Measurements on SnF2 (monoclinic, C2/c) find a bulk modulus of 17.19 GPa (single crystal, 293 K, adiabatic, Hill average of single-crystal constants, ultrasonic pulse). Calculations on gamma-stannous fluoride (space group P41212) with DFT-r2SCAN yield a band gap pressure coefficient of -40.6 meV/GPa, a calculated band gap volume deformation potential of 0.60 eV, a calculated dE_g^dir/d ln V of 0.10 eV and a bulk modulus B of 14.8 GPa.

With r2SCAN+rVV10, we obtain for Rb2AgRuBr6 (space group C2/m) a per-atom electron population of the occupied Rb(4p) states of 6.0, a mean energy of the filled rubidium 4p states measured from the valence band edge of -10.57 eV, a per-atom electron population of the occupied Ag(4d) states of 9.9, a mean energy of the filled silver 4d states measured from the valence band edge of -2.63 eV, a per-atom electron population of the occupied Ru(4d) states of 6.8 and a mean energy of the filled ruthenium 4d states measured from the valence band edge of -2.18 eV.

Calculations on Ti6Rh7Al16 (space group Fm-3m) with DFT-r2SCAN yield a total magnetic moment per atom of 0.0 Bohr magnetons per atom.

With DFT-r2SCAN, we obtain for FePt3 (space group P63/mmc) a partial DOS of Fe 3d states at EF per eV and Fe atom of 0.47 and a partial DOS of Pt 5d states at EF per eV and Pt atom of 0.50.

With r2SCAN+rVV10, we obtain for C7H6CuN5 (space group P21) a C11 of 38.6 GPa, a C12 of 15.0 GPa, a C13 of 26.5 GPa, a C22 of 58.0 GPa, a C23 of 13.7 GPa and a C33 of 45.9 GPa.

With r2SCAN+rVV10, we obtain for Cs2Mg2InCl7 (space group I4/mmm) a hole effective mass in the ab plane of 1.3 mₑ.

Calculations on Ni3Cu2Zn2 (space group C2/m) with DFT-r2SCAN yield an abs(CQ) for Zn of 4.48 MHz and a highest Zn NQR frequency of 1.34 MHz.

With DFT-HSE06, we obtain for Ba2Sr3CaS6 (space group C2/m) a calculated bandgap energy of 3.3 eV.

Calculations on La2Pt6SiSb (space group Pmmn) with DFT-r2SCAN yield an EFG Vzz (Sb) of -13.3 ×10²¹ V/m², a quadrupole asymmetry parameter for antimony of 0.74, an abs(CQ) for Sb of 175 MHz and a highest Sb NQR frequency of 48.2 MHz.

Calculations on FeCm4OS6 (space group P63mc) with r2SCAN shifted to the HSE06 gap yield a calculated absorption edge offset above Eg of 0.14 eV, a photon energy at which the direct absorption coefficient reaches 10 μm⁻¹ of 2.69 eV, a direct-transition absorption coefficient α(589 nm) of 0.00 per μm and an ideal PCE at 0.5 μm absorber thickness (direct transitions only) of 7.7 %.

Calculations on Sc2Ru5B2Sb (space group P4/mbm) with DFT-r2SCAN yield a real permittivity ε′ at 633 nm of 8.3 and an Im(ε) at 633 nm of 13.

With DFT-r2SCAN, we obtain for LaPd5Sn2 (space group Immm) a ρλ figure of merit along the worst transport axis of 29.3 ×10⁻¹⁶ Ω m².

Calculations on Ca3InGa2 (space group P4/mmm) with DFT-r2SCAN yield a per-atom electron population of the occupied In(5s) states of 1.5, an occupied In 5s band centre relative to EF of -5.28 eV, a per-atom electron population of the occupied In(5p) states of 2.7, an occupied In 5p band centre relative to EF of -1.60 eV, a per-atom electron population of the occupied Ga(4s) states of 1.6 and an occupied Ga 4s band centre relative to EF of -5.87 eV.

With r2SCAN+rVV10, we obtain for PtN2S2 (space group C2/m) a V/N of 20 Å³/atom.

With DFT-r2SCAN, we obtain for K2Ni2PuS4 (space group C2/m) an EFG Vzz (K) of -1.20 ×10²¹ V/m², a quadrupole asymmetry parameter for potassium of 0.28, an abs(CQ) for K of 1.75 MHz, a highest K NQR frequency of 0.885 MHz, an EFG Vzz (Ni) of 4.34 ×10²¹ V/m² and a quadrupole asymmetry parameter for nickel of 0.14.

With DFT-r2SCAN, we obtain for CoRhZnAl (space group F-43m) a C11 of 252 GPa, a C12 of 128 GPa and a C44 of 122 GPa.